1. Y2Au3Zn4Al [C222], Cd substituting for Au (8-fold site), 1 in 9: DFT-PBEsol density of states within about 0.4 eV of the Fermi level 0.456 states/eV per atom
2. trigonal Au2GaScZn2 [#164], (11-20) face, 8.9 Å film: DFT-r2SCAN density of states within about 0.2 eV of the Fermi level 0.364 states/eV per atom
3. monoclinic Au4PdSc [#12], (0 1 0) face, 8.6 Å film: DFT-r2SCAN mean distance to the nearest neighbour 2.821 Å, distance between the film's outermost nuclei 7.206 Å, shortest distance between two atoms 2.814 Å
4. FePt4Pd4 [I4/mmm], (100) surface, 8.2 Å film: DFT-HSE06 computed band gap 0.00 eV
5. tetragonal Hg2SeTe3Zn2 [#115], zinc-site antimony, 1 in 8: SevenNet-l3i5 (machine-learned potential) substitution energy 1.35 eV
6. orthorhombic Mg2NiSc2 [#69]: SevenNet-l3i5 (machine-learned potential) volume 20.2 Å³ per atom
7. trigonal Cd2MgSe2Te [#156], (11-20) face, 8.7 Å film: DFT-HSE06 computed smallest direct gap 2.465 eV
8. tetragonal AlIn2PSb2 [#119], aluminum-site silicon, 1 in 5: DFT (LDA) (remark: doubtful) substitution energy 1.24 eV
9. monoclinic Hf5SSe8Te [#8], 2D sheet, 2 layers: r2SCAN+D3(BJ) cleavage energy 0.34 J/m²
10. VSn2 [P6422], (0001) surface, 4.9 Å film: DFT-PBEsol surface energy 1.05 J/m²
11. tetragonal BaFeSi3 [#107], neutral vacant iron site, 25-atom cell, from the pure elements: DFT-HSE06 (remark: doubtful: it includes the strain energy of another functional's geometry) formation energy -2.73 eV
12. TaMoReSe6, sheet: MVS ionization energy 5.46 eV